DFT results

## ordered ZnS₀.₄Se₀.₄Te₀.₂ in I-4m2, +3% uniaxial strain along [001]
WC results
calculated energy gap: 0.86 eV

## InAlO3 in Cm, -3% biaxial strain in the (001) plane
GW (G0W0 from PBE) results
calculated energy gap: 3.41 eV

## Y₂Sc₃N₅ in C2/m, +2% biaxial strain in the (100) plane
DFT (PBEsol) results
calculated energy gap: 0.00 eV

## α-AlF₃ in R-3c, on the lattice of GaF3
DFT (PBEsol) results
calculated energy gap: 7.18 eV
experiment: unstrained AlF3 (R-3c): band gap = 11.0 eV (approximate value)

## ordered K₀.₅Na₀.₅GaO₂ in P1
WC results
calculated energy gap: 2.88 eV

## CdSnO₂ in P4mm, at 1 GPa
HSE06@PBE results
calculated energy gap: 0.92 eV

## AgCuIn in Cm, +3% biaxial strain in the (001) plane, other dimensions held
DFT (PBEsol) results
calculated energy gap: 0.00 eV

## ordered NbS₀.₅Se₁.₅ in P-6m2, +0.5% biaxial strain in the (0001) plane
DFT (LDA) results
calculated energy gap: 0.00 eV

## PdNiGe₂ in P2₁/m
vdW-DF-cx results
calculated energy gap: 0.00 eV

## Mn₄O₃S₃ in R32, +1.5% biaxial strain in the (0001) plane
DFT (PBE) results
remark: doubtful: the gap is so narrow that the bands may be crossed or inverted
calculated energy gap: 0.06 eV

## ordered W₀.₂₅Mo₀.₇₅Te₂ in P-6m2
HSE06@PBE results
calculated energy gap: 1.09 eV

## L11 CuNi
revTPSS results
calculated energy gap: 0.00 eV